According to r²SCAN, the Ag$_2$GaS$_4$Sr (100) surface (I$\bar{4}$2m, #121) (6.7 Å thick film) has an electron work function of 6.32 eV.

At the optB88-vdW level, the (100) surface of Sc5CN4 (I4/m) (10.7 Å film) shows an electron work function of 3.99 eV.

According to GGA-PBEsol, a (11-20) film of RuAgCu2 (about 8 Å thick, with Mg for the outermost Ag) has an electron work function of 3.92 eV.

At the GGA-PBEsol level, the Ir$_2$Rh (001) surface (I4$_1$/amd, #141) (17.2 Å thick film) shows an electron work function of 5.45 eV.

At the GGA-PBEsol level, the C$_3$Hf$_4$ (10$\bar{1}$1) surface (R$\bar{3}$m, #166) (5.6 Å thick film) shows an electron work function of 4.35 eV.

According to HSE, the FeIr$_2$ (11$\bar{2}$0) surface (P$\bar{3}$m1, #164) (4.0 Å thick film) has an electron work function of 4.68 eV.

At the GGA-PBEsol level, a thin (100)-oriented layer of Co$_2$NiTa (roughly 9 Å in thickness, outermost Co sites occupied by Ir) shows an electron work function of 4.84 eV.

At the GGA-PBEsol level, a thin (10$\bar{1}$1)-oriented layer of AgCu$_2$Sn$_4$ (~7 Å thick, indexed on the ordered crystal's axes, outermost Sn replaced by Al) shows an electron work function of 4.19 eV.

At the r²SCAN level, a thin (100)-oriented layer of AuPd (~9 Å slab cut parallel to the {0001} planes of the hexagonal parent structure) shows an electron work function of 5.30 eV.

According to HSE, the Ni$_3$Si$_4$ (001) surface (C2/m, #12) (9.0 Å thick film) has an electron work function of 4.40 eV.

At the HSE level, the TaV$_5$W$_6$ (001) surface (Immm, #71) (19.6 Å thick film) shows an electron work function of 4.97 eV.

At the r2SCAN+rVV10 level, the InIr$_2$Ti (110) surface (P4/mmm, #123) (10.5 Å thick film) shows an electron work function of 4.66 eV.

At the LDA level, a thin (100)-oriented layer of tin arsenide (roughly 8 Å in thickness, outermost Sn sites occupied by In) shows an electron work function of 4.68 eV.

According to r²SCAN, the Pb$_3$S$_4$Sn (010) surface (C2/m, #12) (10.4 Å thick film) has an electron work function of 4.13 eV.

According to HSE, the (010) surface of Sc3Rh (Pnma) (8.4 Å film) has an electron work function of 2.97 eV.

At the vdW-DF-cx level, a Se dopant on an I site (site 2 of 2) in a sheet of Bi$_2$I$_2$STe (1-in-12 replacement) (remark: doubtful) shows an electron work function of 6.24 eV.

According to LDA, the Fe$_5$PdPt$_4$ (101) surface (P4/mmm, #123) (10.6 Å thick film) has an electron work function of 4.73 eV.

According to r2SCAN+rVV10, the Cr$_5$W$_4$ (110) surface (I4/mmm, #139) (12.6 Å thick film) has an electron work function of 5.02 eV.

At the LDA level, the Mg$_2$PRu$_2$ (100) surface (P4/mbm, #127) (9.0 Å thick film) shows an electron work function of 3.84 eV.

According to r²SCAN, P substituting for Se (6-fold site) in a sheet of Bi2Se2Te (1 in 14) (remark: doubtful) has an electron work function of 5.57 eV.

At the HSE level, the AlCuNi (010) surface (Cmcm, #63) (11.7 Å thick film) shows an electron work function of 4.64 eV.

At the r²SCAN level, a (110) film of PtHg (about 8 Å thick, with Ag for the outermost Hg) shows an electron work function of 4.92 eV.

According to GGA-PBEsol, the Ag$_4$RuY$_5$ (101) surface (P4/mmm, #123) (10.3 Å thick film) has an electron work function of 3.47 eV.

According to r²SCAN, the In$_2$Pd (111) surface (Fm$\bar{3}$m, #225) (11.0 Å thick film) has an electron work function of 4.04 eV.

According to r²SCAN, the Ge$_2$LaRh (001) surface (Cmcm, #63) (6.5 Å thick film) has an electron work function of 3.89 eV.

At the r²SCAN level, the AlFe$_2$W (110) surface (P4/mmm, #123) (4.0 Å thick film) shows an electron work function of 4.54 eV.

According to MS-B86bl, a (001) film of ZrTiSn (about 8 Å thick (on the ordered crystal's own axes), with Pb for the outermost Sn) has an electron work function of 3.22 eV.

According to r²SCAN, the C$_5$HfTi$_4$ (001) surface (I4/m, #87) (8.7 Å thick film) has an electron work function of 4.26 eV.

At the AM05 level, a (111) film of NbW (about 7 Å thick) shows an electron work function of 2.92 eV.

According to HISS, the Ge$_3$Y (110) surface (Cmcm, #63) (11.8 Å thick film) has an electron work function of 3.14 eV.

According to HSE, the Co$_5$CuGa$_4$ (110) surface (P4/mmm, #123) (8.0 Å thick film) has an electron work function of 4.24 eV.

According to GGA-PBEsol, the (10-10) surface of YNiIn (P-62m) (12.7 Å film) has an electron work function of 3.36 eV.